Relaxed structures from a DFT study of the etch step *MoF5 + *F → MoF6(g) (the Mo is an adatom, and takes F from the terrace) on Mo(110) with 8.0 F per nm² on its terrace

They can include metastable forms and reference structures, such as a clean host or a free molecule. Learned potentials proposed many of the starting structures, and made any amorphous part.

A slab (F14Mo65), relaxed in r2SCAN+rVV10 with the first 32 atoms held:
79
Lattice="10.8912 0 0 -3.6304 10.2683 0 0 0 22.5" pbc="T T F"
Mo 0.908 1.284 6
Mo 3.63 1.284 6
Mo 6.353 1.284 6
Mo 9.076 1.284 6
Mo 0 3.851 6
Mo 2.723 3.851 6
Mo 5.446 3.851 6
Mo 8.168 3.851 6
Mo -0.908 6.418 6
Mo 1.815 6.418 6
Mo 4.538 6.418 6
Mo 7.261 6.418 6
Mo -1.815 8.985 6
Mo 0.908 8.985 6
Mo 3.63 8.985 6
Mo 6.353 8.985 6
Mo 0 0 8.223
Mo 2.723 0 8.223
Mo 5.446 0 8.223
Mo 8.168 0 8.223
Mo -0.908 2.567 8.223
Mo 1.815 2.567 8.223
Mo 4.538 2.567 8.223
Mo 7.261 2.567 8.223
Mo -1.815 5.134 8.223
Mo 0.908 5.134 8.223
Mo 3.63 5.134 8.223
Mo 6.353 5.134 8.223
Mo -2.723 7.701 8.223
Mo 0 7.701 8.223
Mo 2.723 7.701 8.223
Mo 5.446 7.701 8.223
Mo 0.005 3.838 10.41
Mo 5.458 3.848 10.424
Mo 2.713 3.856 10.414
Mo 8.167 3.852 10.426
Mo 1.806 6.412 10.425
Mo 4.555 6.427 10.446
Mo 0.933 8.969 10.446
Mo 3.663 9.029 10.422
Mo 6.375 8.97 10.448
Mo 0.93 1.27 10.495
Mo 3.65 1.277 10.48
Mo 6.353 1.276 10.496
Mo 9.089 1.297 10.487
Mo -0.891 6.404 10.498
Mo 7.264 6.409 10.499
Mo -1.777 8.97 10.488
Mo 2.771 7.68 12.522
Mo 1.797 2.549 12.602
Mo -0.901 2.595 12.598
Mo 4.495 2.597 12.584
Mo -1.746 4.966 12.611
Mo 0.948 5.041 12.632
Mo 3.679 5.041 12.595
Mo 6.336 5.118 12.617
Mo -2.72 7.74 12.649
Mo 5.418 7.687 12.642
Mo -3.589 10.2 12.62
Mo 4.707 10.172 12.639
Mo 7.282 2.678 12.652
Mo -0.714 10.118 12.679
Mo 1.84 10.233 12.659
Mo 0.124 7.732 12.78
F 0.346 1.723 14.04
F 3.063 1.661 14.042
F 8.574 1.713 14.013
F 5.786 1.871 14.022
F -1.515 6.65 13.978
F 6.691 6.821 14.059
F -2.314 9.453 14.14
F 7.49 4.285 14.177
F 3.27 9.954 14.153
F 3.989 7.624 14.376
Mo 2.192 6.409 14.6
F 3.695 5.057 14.711
F 0.743 5.036 14.777
F 0.617 7.704 14.826
F 2.481 6.702 16.449

A slab (F14Mo65, net moment 1 μB), relaxed in r2SCAN+rVV10 with the first 32 atoms held:
79
Lattice="10.8912 0 0 -3.6304 10.2683 0 0 0 22.5" pbc="T T F"
Mo 0.908 1.284 6
Mo 3.63 1.284 6
Mo 6.353 1.284 6
Mo 9.076 1.284 6
Mo 0 3.851 6
Mo 2.723 3.851 6
Mo 5.446 3.851 6
Mo 8.168 3.851 6
Mo -0.908 6.418 6
Mo 1.815 6.418 6
Mo 4.538 6.418 6
Mo 7.261 6.418 6
Mo -1.815 8.985 6
Mo 0.908 8.985 6
Mo 3.63 8.985 6
Mo 6.353 8.985 6
Mo 0 0 8.223
Mo 2.723 0 8.223
Mo 5.446 0 8.223
Mo 8.168 0 8.223
Mo -0.908 2.567 8.223
Mo 1.815 2.567 8.223
Mo 4.538 2.567 8.223
Mo 7.261 2.567 8.223
Mo -1.815 5.134 8.223
Mo 0.908 5.134 8.223
Mo 3.63 5.134 8.223
Mo 6.353 5.134 8.223
Mo -2.723 7.701 8.223
Mo 0 7.701 8.223
Mo 2.723 7.701 8.223
Mo 5.446 7.701 8.223
Mo 0.008 3.839 10.409
Mo 5.457 3.849 10.422
Mo 2.716 3.858 10.415
Mo 8.168 3.853 10.425
Mo 1.807 6.412 10.429
Mo 4.557 6.427 10.441
Mo 0.932 8.968 10.445
Mo 3.661 9.026 10.425
Mo 6.373 8.97 10.448
Mo 0.929 1.271 10.494
Mo 3.652 1.276 10.483
Mo 6.354 1.276 10.498
Mo 9.089 1.298 10.486
Mo -0.893 6.406 10.498
Mo 7.263 6.41 10.501
Mo -1.777 8.97 10.491
Mo 2.765 7.676 12.516
Mo -0.905 2.591 12.598
Mo 1.795 2.555 12.6
Mo 4.493 2.603 12.586
Mo 7.282 2.679 12.648
Mo -1.738 4.968 12.61
Mo 0.934 5.039 12.624
Mo 3.69 5.041 12.596
Mo 6.331 5.115 12.615
Mo -2.725 7.742 12.649
Mo 5.417 7.69 12.642
Mo -3.59 10.204 12.62
Mo 4.706 10.172 12.64
Mo -0.711 10.119 12.676
Mo 1.84 10.221 12.664
Mo 0.129 7.735 12.795
F 0.345 1.722 14.039
F 3.062 1.663 14.037
F 8.571 1.719 14.013
F 5.783 1.871 14.017
F -1.513 6.659 13.977
F 6.687 6.822 14.06
F -2.319 9.449 14.138
F 7.511 4.305 14.169
F 3.273 9.965 14.158
F 3.982 7.643 14.377
F 3.682 5.045 14.711
Mo 2.193 6.428 14.658
F 0.759 5.025 14.761
F 0.611 7.734 14.847
F 2.501 6.696 16.503

A slab (F14Mo65), relaxed in r2SCAN+rVV10 with the first 32 atoms held:
79
Lattice="10.8912 0 0 -3.6304 10.2683 0 0 0 22.5" pbc="T T F"
Mo 0.908 1.284 6
Mo 3.63 1.284 6
Mo 6.353 1.284 6
Mo 9.076 1.284 6
Mo 0 3.851 6
Mo 2.723 3.851 6
Mo 5.446 3.851 6
Mo 8.168 3.851 6
Mo -0.908 6.418 6
Mo 1.815 6.418 6
Mo 4.538 6.418 6
Mo 7.261 6.418 6
Mo -1.815 8.985 6
Mo 0.908 8.985 6
Mo 3.63 8.985 6
Mo 6.353 8.985 6
Mo 0 0 8.223
Mo 2.723 0 8.223
Mo 5.446 0 8.223
Mo 8.168 0 8.223
Mo -0.908 2.567 8.223
Mo 1.815 2.567 8.223
Mo 4.538 2.567 8.223
Mo 7.261 2.567 8.223
Mo -1.815 5.134 8.223
Mo 0.908 5.134 8.223
Mo 3.63 5.134 8.223
Mo 6.353 5.134 8.223
Mo -2.723 7.701 8.223
Mo 0 7.701 8.223
Mo 2.723 7.701 8.223
Mo 5.446 7.701 8.223
Mo -0.034 3.808 10.437
Mo -0.9 6.409 10.449
Mo 1.816 6.417 10.38
Mo 4.54 6.426 10.442
Mo 0.934 8.985 10.422
Mo 3.677 9.02 10.443
Mo 0.92 1.264 10.471
Mo 3.615 1.289 10.461
Mo 6.328 1.307 10.462
Mo 9.071 1.29 10.462
Mo 2.709 3.844 10.453
Mo 5.428 3.85 10.461
Mo 8.125 3.872 10.484
Mo 7.264 6.418 10.497
Mo -1.788 8.985 10.464
Mo 6.388 8.973 10.468
Mo 8.196 0.014 12.541
Mo 9.964 2.562 12.529
Mo 5.382 0.057 12.582
Mo 0.843 5.075 12.597
Mo 3.519 5.191 12.613
Mo -2.59 7.67 12.644
Mo 0.145 7.656 12.646
Mo 2.783 7.763 12.593
Mo -0.794 10.145 12.57
Mo 7.21 2.546 12.665
Mo 1.835 2.571 12.656
Mo 4.445 2.583 12.679
Mo -1.803 5.17 12.66
Mo 6.206 5.167 12.651
Mo 5.468 7.675 12.66
Mo 7.233 10.254 12.653
F 0.323 1.734 14.042
F 8.766 3.456 14.043
F 6.906 0.769 14.061
F 5.979 3.443 14.101
F 5.69 9.346 14.092
F -2.332 9.433 14.062
F 3.12 2.46 14.303
F 5.914 6.449 14.277
F 8.562 6.375 14.271
Mo 1.834 6.408 14.625
F 0.655 4.782 14.704
F 3.465 5.221 14.734
F 3.003 8.036 14.701
F 0.183 7.574 14.769
F 1.837 6.4 16.523

A slab (F14Mo65), relaxed in r2SCAN+rVV10 with the first 32 atoms held:
79
Lattice="10.8912 0 0 -3.6304 10.2683 0 0 0 22.5" pbc="T T F"
Mo 0.908 1.284 6
Mo 3.63 1.284 6
Mo 6.353 1.284 6
Mo 9.076 1.284 6
Mo 0 3.851 6
Mo 2.723 3.851 6
Mo 5.446 3.851 6
Mo 8.168 3.851 6
Mo -0.908 6.418 6
Mo 1.815 6.418 6
Mo 4.538 6.418 6
Mo 7.261 6.418 6
Mo -1.815 8.985 6
Mo 0.908 8.985 6
Mo 3.63 8.985 6
Mo 6.353 8.985 6
Mo 0 0 8.223
Mo 2.723 0 8.223
Mo 5.446 0 8.223
Mo 8.168 0 8.223
Mo -0.908 2.567 8.223
Mo 1.815 2.567 8.223
Mo 4.538 2.567 8.223
Mo 7.261 2.567 8.223
Mo -1.815 5.134 8.223
Mo 0.908 5.134 8.223
Mo 3.63 5.134 8.223
Mo 6.353 5.134 8.223
Mo -2.723 7.701 8.223
Mo 0 7.701 8.223
Mo 2.723 7.701 8.223
Mo 5.446 7.701 8.223
Mo 3.599 1.238 10.432
Mo 6.338 1.282 10.446
Mo 2.724 3.839 10.446
Mo 5.449 3.853 10.372
Mo 8.168 3.869 10.444
Mo 7.305 6.453 10.424
Mo 6.326 9.013 10.433
Mo 0.863 1.288 10.485
Mo 9.055 1.286 10.458
Mo -0.002 3.845 10.493
Mo -0.867 6.403 10.489
Mo 1.836 6.409 10.458
Mo 4.559 6.427 10.454
Mo -1.801 8.975 10.463
Mo 0.932 8.962 10.474
Mo 3.626 8.986 10.482
Mo -0.913 10.254 12.533
Mo 8.145 0.063 12.637
Mo 4.492 2.484 12.593
Mo 9.833 2.632 12.649
Mo 7.143 2.652 12.614
Mo 3.755 5.039 12.612
Mo -1.79 5.099 12.65
Mo 6.418 5.208 12.605
Mo 2.749 7.63 12.624
Mo 5.491 7.69 12.595
Mo 8.078 7.784 12.55
Mo 5.488 0.017 12.654
Mo 1.815 2.596 12.654
Mo 1.035 5.1 12.668
Mo 0.068 7.673 12.654
Mo -3.6 10.211 12.656
F 1.504 0.908 14.038
F -1.59 6.878 14.014
F 9.68 0.864 14.078
F 1.236 6.756 14.136
F 0.314 9.443 14.06
F 4.155 7.731 14.194
F 1.358 3.8 14.276
F -1.283 3.917 14.296
F 3.179 10.213 14.258
Mo 5.434 3.848 14.623
F 4.282 2.205 14.696
F 7.079 2.679 14.737
F 3.793 5.017 14.737
F 6.63 5.45 14.713
F 5.421 3.847 16.52

A slab (F14Mo65, net moment 1.1 μB), relaxed in r2SCAN+rVV10 with the first 32 atoms held:
79
Lattice="10.8912 0 0 -3.6304 10.2683 0 0 0 22.5" pbc="T T F"
Mo 0.908 1.284 6
Mo 3.63 1.284 6
Mo 6.353 1.284 6
Mo 9.076 1.284 6
Mo 0 3.851 6
Mo 2.723 3.851 6
Mo 5.446 3.851 6
Mo 8.168 3.851 6
Mo -0.908 6.418 6
Mo 1.815 6.418 6
Mo 4.538 6.418 6
Mo 7.261 6.418 6
Mo -1.815 8.985 6
Mo 0.908 8.985 6
Mo 3.63 8.985 6
Mo 6.353 8.985 6
Mo 0 0 8.223
Mo 2.723 0 8.223
Mo 5.446 0 8.223
Mo 8.168 0 8.223
Mo -0.908 2.567 8.223
Mo 1.815 2.567 8.223
Mo 4.538 2.567 8.223
Mo 7.261 2.567 8.223
Mo -1.815 5.134 8.223
Mo 0.908 5.134 8.223
Mo 3.63 5.134 8.223
Mo 6.353 5.134 8.223
Mo -2.723 7.701 8.223
Mo 0 7.701 8.223
Mo 2.723 7.701 8.223
Mo 5.446 7.701 8.223
Mo 3.602 1.242 10.439
Mo 6.339 1.282 10.443
Mo 2.724 3.839 10.445
Mo 5.45 3.853 10.37
Mo 8.169 3.869 10.441
Mo 7.302 6.449 10.43
Mo 6.325 9.012 10.434
Mo 0.865 1.289 10.484
Mo 9.057 1.287 10.456
Mo -0.002 3.846 10.493
Mo -0.869 6.403 10.49
Mo 1.834 6.409 10.454
Mo 4.557 6.427 10.451
Mo -1.801 8.975 10.464
Mo 0.934 8.964 10.474
Mo 3.626 8.986 10.484
Mo 8.077 7.784 12.548
Mo -0.914 10.251 12.532
Mo 8.15 0.068 12.637
Mo 4.505 2.498 12.599
Mo 7.155 2.645 12.613
Mo 9.839 2.63 12.647
Mo 3.744 5.05 12.609
Mo 6.405 5.192 12.605
Mo 2.739 7.625 12.62
Mo 5.491 7.686 12.597
Mo 5.488 0.023 12.656
Mo 1.817 2.602 12.653
Mo -1.796 5.094 12.65
Mo 1.035 5.109 12.667
Mo 0.07 7.679 12.654
Mo -3.6 10.214 12.655
F 1.508 0.908 14.035
F -1.593 6.875 14.008
F 9.683 0.866 14.079
F 1.229 6.758 14.14
F 0.314 9.449 14.061
F 4.149 7.746 14.186
F 1.35 3.804 14.271
F -1.273 3.919 14.29
F 3.182 10.206 14.252
F 4.254 2.173 14.667
F 7.125 2.657 14.705
Mo 5.439 3.839 14.671
F 3.767 5.036 14.704
F 6.641 5.484 14.686
F 5.425 3.822 16.553

A slab (F14Mo65, net moment 1 μB), relaxed in r2SCAN+rVV10 with the first 32 atoms held:
79
Lattice="10.8912 0 0 -3.6304 10.2683 0 0 0 22.5" pbc="T T F"
Mo 0.908 1.284 6
Mo 3.63 1.284 6
Mo 6.353 1.284 6
Mo 9.076 1.284 6
Mo 0 3.851 6
Mo 2.723 3.851 6
Mo 5.446 3.851 6
Mo 8.168 3.851 6
Mo -0.908 6.418 6
Mo 1.815 6.418 6
Mo 4.538 6.418 6
Mo 7.261 6.418 6
Mo -1.815 8.985 6
Mo 0.908 8.985 6
Mo 3.63 8.985 6
Mo 6.353 8.985 6
Mo 0 0 8.223
Mo 2.723 0 8.223
Mo 5.446 0 8.223
Mo 8.168 0 8.223
Mo -0.908 2.567 8.223
Mo 1.815 2.567 8.223
Mo 4.538 2.567 8.223
Mo 7.261 2.567 8.223
Mo -1.815 5.134 8.223
Mo 0.908 5.134 8.223
Mo 3.63 5.134 8.223
Mo 6.353 5.134 8.223
Mo -2.723 7.701 8.223
Mo 0 7.701 8.223
Mo 2.723 7.701 8.223
Mo 5.446 7.701 8.223
Mo -0.032 3.811 10.444
Mo -0.901 6.411 10.446
Mo 1.816 6.416 10.379
Mo 4.54 6.426 10.442
Mo 0.934 8.985 10.421
Mo 0.92 1.266 10.472
Mo 3.615 1.289 10.46
Mo 6.327 1.305 10.462
Mo 9.071 1.289 10.462
Mo 2.709 3.843 10.451
Mo 5.429 3.849 10.458
Mo 8.127 3.872 10.483
Mo 7.265 6.417 10.497
Mo -1.788 8.985 10.464
Mo 3.674 9.015 10.45
Mo 6.387 8.972 10.468
Mo 8.197 0.013 12.541
Mo 9.961 2.56 12.527
Mo 5.38 0.053 12.582
Mo 0.852 5.084 12.601
Mo 3.527 5.185 12.611
Mo 6.209 5.16 12.648
Mo -2.594 7.672 12.642
Mo 0.137 7.662 12.646
Mo 2.771 7.75 12.601
Mo -0.798 10.149 12.564
Mo 7.215 2.546 12.664
Mo 1.841 2.575 12.658
Mo 4.447 2.584 12.675
Mo -1.798 5.175 12.661
Mo 5.466 7.67 12.661
Mo 7.232 10.254 12.653
F 0.324 1.736 14.039
F 8.768 3.458 14.041
F 6.908 0.77 14.058
F 5.983 3.438 14.1
F 5.691 9.345 14.09
F -2.336 9.431 14.06
F 3.125 2.443 14.301
F 5.923 6.442 14.272
F 8.561 6.377 14.268
F 0.64 4.75 14.68
F 3.489 5.196 14.707
Mo 1.831 6.409 14.675
F 0.152 7.607 14.743
F 3.024 8.063 14.676
F 1.828 6.407 16.559

A slab (F8Mo64), relaxed in r2SCAN+rVV10 with the first 32 atoms held:
72
Lattice="10.8912 0 0 -3.6304 10.2683 0 0 0 22.5" pbc="T T F"
Mo 0.908 1.284 6
Mo 3.63 1.284 6
Mo 6.353 1.284 6
Mo 9.076 1.284 6
Mo 0 3.851 6
Mo 2.723 3.851 6
Mo 5.446 3.851 6
Mo 8.168 3.851 6
Mo -0.908 6.418 6
Mo 1.815 6.418 6
Mo 4.538 6.418 6
Mo 7.261 6.418 6
Mo -1.815 8.985 6
Mo 0.908 8.985 6
Mo 3.63 8.985 6
Mo 6.353 8.985 6
Mo 0 0 8.223
Mo 2.723 0 8.223
Mo 5.446 0 8.223
Mo 8.168 0 8.223
Mo -0.908 2.567 8.223
Mo 1.815 2.567 8.223
Mo 4.538 2.567 8.223
Mo 7.261 2.567 8.223
Mo -1.815 5.134 8.223
Mo 0.908 5.134 8.223
Mo 3.63 5.134 8.223
Mo 6.353 5.134 8.223
Mo -2.723 7.701 8.223
Mo 0 7.701 8.223
Mo 2.723 7.701 8.223
Mo 5.446 7.701 8.223
Mo 2.724 3.843 10.425
Mo 5.437 3.828 10.449
Mo -0.916 6.423 10.416
Mo 1.815 6.418 10.419
Mo 4.546 6.413 10.417
Mo -1.806 9.008 10.448
Mo 0.906 8.992 10.424
Mo 0.916 1.281 10.467
Mo 3.63 1.284 10.469
Mo 6.345 1.286 10.467
Mo 9.076 1.283 10.459
Mo -0.026 3.839 10.462
Mo 8.141 3.869 10.5
Mo 7.261 6.418 10.541
Mo 3.656 8.996 10.462
Mo 6.381 8.965 10.5
Mo 3.561 5.133 12.541
Mo 0.858 5.183 12.535
Mo 0.068 7.702 12.54
Mo 2.771 7.651 12.535
Mo 8.198 0.005 12.57
Mo 1.866 2.571 12.619
Mo 4.417 2.645 12.609
Mo 9.954 2.561 12.57
Mo -0.787 10.189 12.609
Mo 1.764 10.266 12.618
Mo -0.012 0.05 12.654
Mo 7.272 2.517 12.653
Mo -1.704 5.198 12.72
Mo 6.149 5.151 12.651
Mo 5.333 7.637 12.721
Mo -2.518 7.684 12.652
F 6.882 0.753 14.089
F 0.378 1.811 14.089
F 5.999 3.363 14.09
F 8.787 3.524 14.084
F 5.735 9.311 14.085
F -2.367 9.474 14.091
F 5.951 6.445 14.311
F 8.561 6.389 14.309

A slab (F14Mo65, net moment 1.9 μB), relaxed in r2SCAN+rVV10 with the first 32 atoms held:
79
Lattice="10.8912 0 0 -3.6304 10.2683 0 0 0 22.5" pbc="T T F"
Mo 0.908 1.284 6
Mo 3.63 1.284 6
Mo 6.353 1.284 6
Mo 9.076 1.284 6
Mo 0 3.851 6
Mo 2.723 3.851 6
Mo 5.446 3.851 6
Mo 8.168 3.851 6
Mo -0.908 6.418 6
Mo 1.815 6.418 6
Mo 4.538 6.418 6
Mo 7.261 6.418 6
Mo -1.815 8.985 6
Mo 0.908 8.985 6
Mo 3.63 8.985 6
Mo 6.353 8.985 6
Mo 0 0 8.223
Mo 2.723 0 8.223
Mo 5.446 0 8.223
Mo 8.168 0 8.223
Mo -0.908 2.567 8.223
Mo 1.815 2.567 8.223
Mo 4.538 2.567 8.223
Mo 7.261 2.567 8.223
Mo -1.815 5.134 8.223
Mo 0.908 5.134 8.223
Mo 3.63 5.134 8.223
Mo 6.353 5.134 8.223
Mo -2.723 7.701 8.223
Mo 0 7.701 8.223
Mo 2.723 7.701 8.223
Mo 5.446 7.701 8.223
Mo 3.634 1.272 10.388
Mo 9.065 1.292 10.431
Mo 8.163 3.863 10.441
Mo 1.834 6.411 10.424
Mo 4.553 6.429 10.446
Mo 7.266 6.413 10.415
Mo 6.345 8.985 10.435
Mo 0.904 1.267 10.471
Mo 6.349 1.295 10.488
Mo 0.021 3.838 10.488
Mo 2.74 3.847 10.48
Mo 5.456 3.864 10.491
Mo -0.911 6.401 10.455
Mo -1.822 8.966 10.464
Mo 0.91 8.97 10.477
Mo 3.614 9.006 10.502
Mo -1.835 5.201 12.53
Mo 5.56 7.691 12.512
Mo 10.819 0.043 12.638
Mo 5.239 0.061 12.636
Mo 1.955 2.418 12.624
Mo 4.505 2.509 12.597
Mo 9.881 2.599 12.646
Mo 6.338 5.081 12.65
Mo 0.972 5.154 12.631
Mo 0.133 7.542 12.632
Mo 8.126 7.764 12.617
Mo -0.905 10.229 12.577
Mo 8.262 0.022 12.65
Mo 7.409 2.589 12.707
Mo 3.608 5.272 12.675
Mo 2.745 7.63 12.663
F 6.875 0.846 14.032
F -0.565 4.31 13.994
F 4.266 8.544 13.991
F 0.331 1.782 14.053
F 2.175 4.146 14.053
F -1.484 6.944 14.071
F 1.576 8.636 14.114
F -2.342 9.51 14.078
F 4.85 5.284 14.444
F 6.986 3.745 14.478
F 4.632 2.724 14.686
Mo 5.501 3.964 16.021
F 6.535 5.435 16.432
F 6.125 2.59 17.109
F 3.987 4.135 17.087

A slab (F14Mo65, net moment 1.9 μB), relaxed in r2SCAN+rVV10 with the first 32 atoms held:
79
Lattice="10.8912 0 0 -3.6304 10.2683 0 0 0 22.5" pbc="T T F"
Mo 0.908 1.284 6
Mo 3.63 1.284 6
Mo 6.353 1.284 6
Mo 9.076 1.284 6
Mo 0 3.851 6
Mo 2.723 3.851 6
Mo 5.446 3.851 6
Mo 8.168 3.851 6
Mo -0.908 6.418 6
Mo 1.815 6.418 6
Mo 4.538 6.418 6
Mo 7.261 6.418 6
Mo -1.815 8.985 6
Mo 0.908 8.985 6
Mo 3.63 8.985 6
Mo 6.353 8.985 6
Mo 0 0 8.223
Mo 2.723 0 8.223
Mo 5.446 0 8.223
Mo 8.168 0 8.223
Mo -0.908 2.567 8.223
Mo 1.815 2.567 8.223
Mo 4.538 2.567 8.223
Mo 7.261 2.567 8.223
Mo -1.815 5.134 8.223
Mo 0.908 5.134 8.223
Mo 3.63 5.134 8.223
Mo 6.353 5.134 8.223
Mo -2.723 7.701 8.223
Mo 0 7.701 8.223
Mo 2.723 7.701 8.223
Mo 5.446 7.701 8.223
Mo 0.903 1.289 10.415
Mo 3.615 1.272 10.446
Mo 6.335 1.291 10.424
Mo 0.005 3.838 10.442
Mo -0.896 6.41 10.431
Mo 4.534 6.429 10.388
Mo -1.807 8.984 10.435
Mo 9.079 1.301 10.454
Mo 2.712 3.838 10.49
Mo 5.429 3.854 10.48
Mo 8.148 3.863 10.488
Mo 1.819 6.406 10.488
Mo 7.264 6.434 10.47
Mo 0.924 8.963 10.502
Mo 3.628 9 10.477
Mo 6.36 9.004 10.463
Mo 2.608 0.009 12.513
Mo 10.003 2.5 12.531
Mo 8.035 0.158 12.63
Mo 7.196 2.548 12.631
Mo 1.83 2.619 12.65
Mo -1.712 5.102 12.647
Mo 3.663 5.191 12.595
Mo 6.214 5.284 12.624
Mo 2.929 7.64 12.637
Mo -2.651 7.658 12.638
Mo 5.443 7.74 12.576
Mo -3.59 10.205 12.616
Mo 5.423 0.072 12.664
Mo 4.56 2.428 12.675
Mo 0.758 5.111 12.709
Mo -0.094 7.679 12.65
F 8.732 3.391 13.994
F 1.294 6.856 14.031
F 0.272 9.425 13.991
F 9.652 0.757 14.07
F 5.992 3.554 14.053
F 7.837 5.918 14.053
F 6.879 8.458 14.077
F 2.961 9.335 14.115
F 3.316 2.416 14.442
F 1.183 3.965 14.482
F 3.539 4.975 14.685
Mo 2.673 3.741 16.022
F 1.637 2.273 16.437
F 4.185 3.566 17.091
F 2.062 5.12 17.111

A slab (F14Mo65, net moment 1.8 μB), relaxed in r2SCAN+rVV10 with the first 32 atoms held:
79
Lattice="10.8912 0 0 -3.6304 10.2683 0 0 0 22.5" pbc="T T F"
Mo 0.908 1.284 6
Mo 3.63 1.284 6
Mo 6.353 1.284 6
Mo 9.076 1.284 6
Mo 0 3.851 6
Mo 2.723 3.851 6
Mo 5.446 3.851 6
Mo 8.168 3.851 6
Mo -0.908 6.418 6
Mo 1.815 6.418 6
Mo 4.538 6.418 6
Mo 7.261 6.418 6
Mo -1.815 8.985 6
Mo 0.908 8.985 6
Mo 3.63 8.985 6
Mo 6.353 8.985 6
Mo 0 0 8.223
Mo 2.723 0 8.223
Mo 5.446 0 8.223
Mo 8.168 0 8.223
Mo -0.908 2.567 8.223
Mo 1.815 2.567 8.223
Mo 4.538 2.567 8.223
Mo 7.261 2.567 8.223
Mo -1.815 5.134 8.223
Mo 0.908 5.134 8.223
Mo 3.63 5.134 8.223
Mo 6.353 5.134 8.223
Mo -2.723 7.701 8.223
Mo 0 7.701 8.223
Mo 2.723 7.701 8.223
Mo 5.446 7.701 8.223
Mo 3.616 1.277 10.408
Mo 9.061 1.294 10.422
Mo 8.168 3.873 10.445
Mo -0.907 6.411 10.434
Mo 1.829 6.408 10.422
Mo 4.548 6.419 10.435
Mo 7.25 6.417 10.42
Mo 0.897 1.273 10.469
Mo 6.35 1.29 10.475
Mo 0.02 3.857 10.474
Mo 2.734 3.864 10.472
Mo 5.451 3.866 10.48
Mo -1.831 8.982 10.496
Mo 0.889 8.982 10.474
Mo 3.615 8.996 10.496
Mo 6.335 8.988 10.488
Mo 9.021 5.229 12.523
Mo 2.689 0.026 12.646
Mo 5.237 0.08 12.627
Mo 8.187 0.099 12.647
Mo 1.911 2.467 12.561
Mo 4.537 2.525 12.59
Mo 9.929 2.586 12.595
Mo 0.87 5.213 12.648
Mo -2.688 7.647 12.615
Mo 0.079 7.626 12.62
Mo 2.766 7.632 12.637
Mo 5.513 7.686 12.567
Mo 10.722 0.181 12.683
Mo 7.324 2.612 12.659
Mo 6.296 5.098 12.658
Mo 3.595 5.259 12.675
F -0.651 4.249 14.01
F 2.103 4.205 14.032
F -1.184 8.559 14.033
F 4.24 8.614 13.989
F 6.963 8.6 14.029
F 6.836 0.893 14.059
F 1.563 8.627 14.059
F 1.404 0.76 14.156
F 6.979 3.763 14.459
F 4.808 5.271 14.469
F 4.608 2.72 14.686
Mo 5.497 3.942 16.02
F 6.528 5.417 16.43
F 6.153 2.571 17.09
F 3.99 4.085 17.102
